Q: What does PBEsol ΔSCF on r²SCAN geometries give for N on O's site next to interstitial Li in beta-Ga2O3 (C2/m) (charge 0, on the O site with 4 Ga at 1.87 to 2.07 Å, atom: N with 4 Ga at 1.86 to 1.98 Å, part of the defect) (remark: such values missed their lab check)?
A: The N 1s XPS chemical shift vs. N on the O site (q = -1) is 0.54 eV.

Q: What does rev-vdW-DF2 give for the elementary step CHCHCCHCHCHCCH* + * → CHCCHCHCHCCH* + CH* on Rh(100) (remark: not checked against measurements)?
A: The ΔE of reaction with adsorbates at infinite separation is -0.56 eV.

Task: estimate the ωB97X-D3(BJ) (ωB97X-V for some structures) result for the gas-phase ligand exchange MoCp(CO)2(NO) + Al(CH3)3 → Mo(CH3)(CO)2(NO) + Al(CH3)2Cp.
Answer: activation entropy at 298 K and 1 bar relative to the separated reactants on the singlet surface -190.2 J/(mol K) and zero-point energy correction to the activation enthalpy from separated reactants (singlet pathway) -3.2 kJ mol⁻¹

Q: What does HSE06 hybrid DFT give for La<sub>Hf</sub>-Si<sub>Hf</sub> in m-HfO<sub>2</sub> (charge 0, spin 1/2, about C1 symmetry, nucleus: O with 1 O at 2.10 Å and 3 Hf at 2.11 to 2.17 Å, with the most spin) (remark: a lower, rearranged state exists)?
A: The p-projected spin magnetization within the atom's PAW sphere is 0.463 electrons.

Q: What does DD-PBE0 on HSE06 geometries give for Mg<sub>Al</sub>-Ti<sub>Al</sub> in AlN (charge -1, spin 1/2, about Cs symmetry, nucleus: Ti with 4 N at 1.90 to 2.09 Å, part of the defect and with the most spin)?
A: The integrated spin magnetization in the atom's Voronoi volume is 0.871 electrons.

Q: What does RPBE//rev-vdW-DF2 give for the SiHCl<sub>3</sub>* → SiHCl<sub>2</sub>* + Cl* elementary reaction on Si-terminated Mo<sub>3</sub>Si ((110) facet) with an Cl precoverage of 8.9 per nm² (periodic surface cell of 1.35 square nanometres) (remark: the saddle has no imaginary mode on a rigid slab; the surface itself rearranges; the layer rearranges into a higher form than its reference, and a lower one may exist; DFT didn't follow the whole path; the saddle is mainly another motion than the bond's breaking)?
A: The energy of the activated complex relative to the reactant in the gas phase is 5.00 eV.

Q: What does TASK on r²SCAN+rVV10 geometries give for a shorted capacitor of wurtzite Al0.67Sc0.33N (0001) between Mo(110) electrodes (8 cation planes thick, ordered alloy with zigzag chains of the rarer cation, bcc Mo strained to fit the film, abrupt single-domain model, with Ta in place of the metal of the electrode's first plane at its top interface, polarized away from the top interface) (remark: not checked against measurements)?
A: The shift of the top interface's electron barrier from the unmodified interface's is -0.36 eV.

Task: estimate the G0W0@ωB97X-D3(BJ)//ωB97X-D3(BJ) result for gaseous InCl2(NMe3) (name: dichloro(trimethylamine)indium) (remark: not checked against measurements).
Answer: ionisation energy of occupied level 1, counted from the highest, degenerate levels grouped 7.9 eV, ionisation energy of occupied level 2, counted from the highest, degenerate levels grouped 10.7 eV, ionisation energy of occupied level 3, counted from the highest, degenerate levels grouped 10.7 eV, ionisation energy of occupied level 4, counted from the highest, degenerate levels grouped 11.0 eV, ionisation energy of occupied level 5, counted from the highest, degenerate levels grouped 11.2 eV and ionisation energy of occupied level 6, counted from the highest, degenerate levels grouped 11.3 eV

Q: What does optB88-vdW//rev-vdW-DF2 give for the reaction WF6* + AlH2* → WF5* + AlH2F* on W(110) (remark: the same calculation in rev-vdW-DF2 missed its lab check; an adsorbed state has a lower form, perhaps behind a barrier; the path may rise further; only an estimate, as no saddle converged)?
A: The E<sub>act</sub> vs. separately adsorbed reactants is 1.04 eV.

Q: What does binary-encounter-Bethe (BEB) theory on G0W0 levels//ωB97X-D3(BJ) give for gaseous NiCl2(SMe2) (name: dichloro(dimethyl sulfide)nickel) (remark: not checked against measurements)?
A: The total electron impact ionisation cross-section at 10 eV is 0.0119 Å², the total electron impact ionisation cross-section at 12 eV is 0.642 Å², the total electron impact ionisation cross-section at 15 eV is 2.82 Å², the total electron impact ionisation cross-section at 20 eV is 6.84 Å², the total electron impact ionisation cross-section at 30 eV is 12.7 Å² and the total electron impact ionisation cross-section at 50 eV is 17.8 Å².

Task: estimate the LAK result for substitutional H at the O site in an amorphous HfO<sub>2</sub> stack between TiN(001) electrodes (N = 8.6×10¹³ cm⁻², 1.8 Å from the electrode's outermost plane at interface 1, site with 2 Hf and 1 Ti bonds) (remark: one site in one model; not checked against measurements).
Answer: E<sub>f</sub> at the electrode's E<sub>F</sub> (H<sub>2</sub> and O<sub>2</sub> molecule references) 5.19 eV

Q: What does HSE06 hybrid DFT give for interstitial molecular O<sub>2</sub> in amorphous In-Ga-Zn-O with In:Ga:Zn of 5:1:3 (mean across sites adjacent to voids) (remark: a learned potential made the glass; not checked against measurements, and a related check on crystals missed)?
A: The (0/2-) transition level below the conduction band is 0.37 eV and the (0/1-) acceptor level below the conduction band is 0.59 eV.